First-principles data

When an O atom (bonded to 1 In, 1 Ga and 1 Zn; 1.46 Å from the defect) at interstitial H (charge +1; as a hydroxyl; nearest metals Zn at 2.4 Å, Zn at 2.5 Å, Zn at 2.6 Å, Ga at 2.6 Å and In at 2.6 Å) in a-InGaZnO₄ (cooling rate 270 K/ps) is calculated with r2SCAN (remark: such values missed their lab check; a learned potential made the glass), the ¹⁷O NMR quadrupolar coupling parameter C_Q is 3.83 MHz and the η (EFG) is 0.43.
When an O atom (bonded to 1 In, 1 Ga and 2 Zn; 2.60 Å from the defect) at an O vacancy holding two H (charge +2; as one H on metal and a hydroxyl; the missing O was bonded to 2 In and 2 Zn; nearest metals In at 2.0 Å, Zn at 2.2 Å, In at 2.4 Å, Zn at 2.7 Å and Zn at 3.1 Å) in amorphous In-Ga-Zn oxide (In:Ga:Zn = 3:1:1) is calculated with r2SCAN (remark: such values missed their lab check; a learned potential made the glass), the ¹⁷O NMR quadrupolar coupling parameter C_Q is 2.74 MHz and the η (EFG) is 0.23.
We ran LAK on r²SCAN geometries on an O atom (bonded to 3 In and 1 Zn at 2.05 to 2.22 Å) in amorphous phase of In-Ga-Zn-O with 10:1:1 cation stoichiometry (melt-quench model no. 2, without defects) (remark: such values missed their lab check; a learned potential made the glass) and found that its ¹⁷O NMR quadrupolar coupling parameter C_Q is -2.23 MHz.
We ran r2SCAN on an O atom (bonded to 4 In; 3.43 Å from the defect) at interstitial H (charge +1; as a hydroxyl; nearest metals In at 2.6 Å, In at 2.7 Å, In at 2.8 Å, In at 2.9 Å and In at 3.1 Å) in amorphous-phase In₂O₃ (remark: such values missed their lab check; a learned potential made the glass) and found that its ¹⁷O NMR quadrupolar coupling parameter C_Q is 2.07 MHz and its η (EFG) is 0.62.
We ran r2SCAN on an O atom (bonded to 2 In, 1 Ga and 1 Zn; 3.06 Å from the defect) at an O vacancy (charge +2; the missing O was bonded to 1 In, 1 Ga and 2 Zn; nearest metals Zn at 2.1 Å, Zn at 2.1 Å, In at 2.4 Å, Ga at 2.6 Å and In at 3.0 Å) in amorphous phase of In-Ga-Zn-O with 2:1:3 cation stoichiometry (remark: such values missed their lab check; a learned potential made the glass) and found that its ¹⁷O NMR quadrupolar coupling parameter C_Q is 2.99 MHz and its η (EFG) is 0.28.
When an O atom (bonded to 2 In and 1 Ga at 1.87 to 2.15 Å) in amorphous phase of In-Ga-Zn-O with 2:2:1 cation stoichiometry (melt-quench model no. 2, without defects) is calculated with r2SCAN (remark: such values missed their lab check; a learned potential made the glass), the ¹⁷O NMR quadrupolar coupling parameter C_Q is 6.15 MHz and the η (EFG) is 0.78.
We ran LAK on r²SCAN geometries on an O atom (bonded to 3 In and 1 Zn; 3.54 Å from the defect) at an O vacancy holding one H (charge -1; as H on metal; the missing O was bonded to 3 In and 1 Zn; nearest metals In at 1.8 Å, In at 2.0 Å, Zn at 2.1 Å, In at 3.2 Å and In at 3.4 Å) in amorphous In-Zn oxide (In:Zn = 2:1) (remark: such values missed their lab check; a learned potential made the glass; it may ionize in a larger cell; metals trap two of the electrons, and in HSE06 such forms are almost never as stable as charge +1; includes a lasting rearrangement of the glass) and found that its ¹⁷O NMR quadrupolar coupling parameter C_Q is 3.46 MHz.
When an O atom (bonded to 2 In and 1 Zn; 2.01 Å from the defect) at an O vacancy (charge +2; the missing O was bonded to 3 In; nearest metals In at 1.9 Å, In at 2.1 Å, In at 2.6 Å, Zn at 2.9 Å and Zn at 3.3 Å) in amorphous In-Zn-O with In:Zn = 1:1 is calculated with r2SCAN (remark: such values missed their lab check; a learned potential made the glass), the ¹⁷O NMR quadrupolar coupling parameter C_Q is 6.28 MHz and the η (EFG) is 0.46.
We ran HSE06 on r²SCAN geometries on an O atom (of a hydroxyl; neighbours Ga at 1.94 Å (which has 5 O), Ga at 1.97 Å (5 O); H at 0.968 Å; 0.97 Å from the defect) at interstitial H (charge +1; as a hydroxyl; nearest metals Ga at 2.4 Å, Ga at 2.5 Å, Ga at 3.0 Å, Ga at 3.3 Å and Ga at 3.4 Å) in amorphous Ga2O3 (remark: such values missed their lab check; a learned potential made the glass; the sign means little, as η is near 1) and found that its ¹⁷O NMR quadrupolar coupling parameter C_Q is 7.83 MHz and its η (EFG) is 0.87.
We ran r2SCAN on an O atom (bonded to 2 In and 2 Ga; 2.72 Å from the defect) at an O vacancy holding two H (charge 0; as two H on metals; the missing O was bonded to 1 In and 2 Ga; nearest metals Ga at 1.9 Å, Ga at 2.0 Å, In at 2.2 Å, In at 3.2 Å and Ga at 3.2 Å) in amorphous In-Ga oxide (In:Ga = 1:1) (remark: such values missed their lab check; a learned potential made the glass) and found that its ¹⁷O NMR quadrupolar coupling parameter C_Q is -1.71 MHz and its η (EFG) is 0.72.
When an O atom (bonded to 1 In, 1 Ga and 1 Zn; 3.20 Å from the defect) at interstitial H (charge +1; as a hydroxyl; nearest metals Zn at 2.4 Å, Zn at 2.5 Å, Zn at 2.6 Å, In at 2.8 Å and In at 3.6 Å) in amorphous phase of In-Ga-Zn-O with 4:2:3 cation stoichiometry is calculated with HSE06 on r²SCAN geometries (remark: such values missed their lab check; a learned potential made the glass; includes a lasting rearrangement of the glass), the ¹⁷O NMR quadrupolar coupling parameter C_Q is 3.74 MHz.
We ran HSE06 on r²SCAN geometries on an O atom (bonded to 4 In; 2.93 Å from the defect) at an O vacancy holding one H (charge +1; as H on metal; the missing O was bonded to 3 In and 1 Zn; nearest metals Zn at 2.0 Å, In at 2.2 Å, In at 2.5 Å, In at 2.5 Å and In at 3.6 Å) in amorphous phase of In-Ga-Zn-O with 3:1:2 cation stoichiometry (remark: such values missed their lab check; a learned potential made the glass) and found that its ¹⁷O NMR quadrupolar coupling parameter C_Q is 1.54 MHz.
When an O atom (bonded to 1 In and 2 Ga; 3.94 Å from the defect) at interstitial H (charge +1; as a hydroxyl; nearest metals In at 2.7 Å, In at 2.8 Å, In at 2.8 Å, In at 3.0 Å and In at 3.0 Å) in amorphous In-Ga-O with In:Ga = 3:1 is calculated with r2SCAN (remark: such values missed their lab check; a learned potential made the glass; includes a lasting rearrangement of the glass), the ¹⁷O NMR quadrupolar coupling parameter C_Q is 6.00 MHz and the η (EFG) is 0.39.
When an O atom (bonded to 4 In; 3.71 Å from the defect) at interstitial H (charge +1; as a hydroxyl; nearest metals In at 2.6 Å, In at 2.8 Å, In at 2.8 Å, In at 3.0 Å and Ga at 3.1 Å) in amorphous phase of In-Ga-Zn-O with 2:1:1 cation stoichiometry is calculated with LAK on r²SCAN geometries (remark: such values missed their lab check; a learned potential made the glass), the ¹⁷O NMR quadrupolar coupling parameter C_Q is 3.20 MHz.
When an O atom (bonded to 2 In, 1 Ga and 1 Zn at 1.89 to 2.28 Å) in amorphous In-Ga-Zn oxide (In:Ga:Zn = 4:1:1) (defect-free, quenched sample 4) is calculated with r²SCAN with semicore states (remark: such values missed their lab check; a learned potential made the glass), the ¹⁷O NMR quadrupolar coupling parameter C_Q is 3.43 MHz.
When an O atom (bonded to 1 In and 2 Ga at 1.92 to 2.09 Å) in amorphous In-Ga oxide (In:Ga = 1:5) (defect-free, quenched sample 1) is calculated with LAK on r²SCAN geometries (remark: such values missed their lab check; a learned potential made the glass), the ¹⁷O NMR quadrupolar coupling parameter C_Q is 4.60 MHz.